First-principles data

Al4ZnAs4S (R3m), (0001) in-plane biaxial strain of +0.8% by r2SCAN => lowest q = 0 optical phonon frequency ν_opt (minus sign if imaginary) 53.73 cm-1, average electronic part of the relative permittivity 7.683, polarization-averaged long-wavelength refractive index 2.772
CdZn3Mg2S2Se4 (P1), (100) in-plane biaxial strain of -4.5%, no out-of-plane cell relaxation by HSE06 => lowest q = 0 optical phonon frequency ν_opt (minus sign if imaginary) 43.04 cm-1